Simulation summary

DFT-r2SCAN predicts that Ti₆BeTe₂ (P6̄2m) has a shear modulus of 68 GPa and a Young's modulus of 171 GPa.
r²SCAN+U gives SrMn₂F₆ (Pnma) a shear modulus of 27 GPa and a Young's modulus of 73 GPa.
DFT-r2SCAN gives BaSi₆N₈ (Imm2) a shear modulus of 115 GPa and a Young's modulus of 282 GPa.
DFT-r2SCAN gives K2SmF5 (Pnma) a shear modulus of 21 GPa and a Young's modulus of 54 GPa.
DFT-r2SCAN predicts that face-centered cubic lanthanum has a shear modulus of 11 GPa and a Young's modulus of 28 GPa. Experimentally, La (A3 (hexagonal), P63/mmc) has a shear modulus of 14.91 GPa. Experimentally, La (dhcp, P63/mmc) has a Young's modulus of 38 GPa.
DFT-r2SCAN gives Ca3Al3NbSi2O14 (P321) a shear modulus of 50 GPa and a Young's modulus of 132 GPa.
DFT-r2SCAN predicts that Y₅Al₃C₄ (P4/mbm) has a shear modulus of 79 GPa and a Young's modulus of 190 GPa.
DFT-r2SCAN predicts that Pd₆Pt₃Cu (P2₁/m) has a shear modulus of 57 GPa and a Young's modulus of 156 GPa.
r²SCAN+rVV10 predicts that BaBS₃ (P2₁/c) has a shear modulus of 14 GPa and a Young's modulus of 37 GPa.
DFT-r2SCAN predicts that Ba₂CaO₃ (P3̄m1) has a shear modulus of 42 GPa and a Young's modulus of 108 GPa.
r²SCAN+rVV10 predicts that ScHf₂N₃ (P3̄m1) has a shear modulus of 187 GPa and a Young's modulus of 452 GPa.
r²SCAN+rVV10 gives AgAlTeSe (I212121) a shear modulus of 16 GPa and a Young's modulus of 44 GPa.
DFT-r2SCAN gives γ-TiCu a shear modulus of 67 GPa and a Young's modulus of 175 GPa. In the lab, TiCu (amorphous) shows a Young's modulus of 96.7 GPa (293 K).
r²SCAN+rVV10 gives Y4GeS3 (I4/mmm) a shear modulus of 61 GPa and a Young's modulus of 149 GPa.
DFT-r2SCAN predicts that Mg3In5 (I4/mmm) has a shear modulus of 15 GPa and a Young's modulus of 42 GPa.
DFT-r2SCAN predicts that Pd2Ag (I4/mmm) has a shear modulus of 52 GPa and a Young's modulus of 139 GPa.
DFT-r2SCAN predicts that YPt4In4 (P63/mmc) has a shear modulus of 47 GPa and a Young's modulus of 126 GPa.
DFT-PBEsol predicts that B2 ScAg (Pm3̄m) has a shear modulus of 34 GPa and a Young's modulus of 91 GPa.
r²SCAN+rVV10 gives orpiment (arsenic trisulfide) (P2₁/c) a shear modulus of 14 GPa and a Young's modulus of 34 GPa. When As2S3 (amorphous) is measured, the shear modulus is 6.1 GPa. When As2S3 (amorphous, glass) is measured, the Young's modulus is 16 GPa.
DFT-r2SCAN gives Tm3AsS2 (Immm) a shear modulus of 61 GPa and a Young's modulus of 152 GPa.
r²SCAN+rVV10 predicts that HfCuSi₂ (P4/nmm) has a shear modulus of 96 GPa and a Young's modulus of 237 GPa.
r²SCAN+rVV10 predicts that Sb8Se9S3 (P-1) has a shear modulus of 14 GPa and a Young's modulus of 35 GPa.
r²SCAN+rVV10 gives LiTi4N4 (I4/m) a shear modulus of 136 GPa and a Young's modulus of 330 GPa.
DFT-r2SCAN predicts that Zr₆C₅ (C2/m) has a shear modulus of 147 GPa and a Young's modulus of 352 GPa.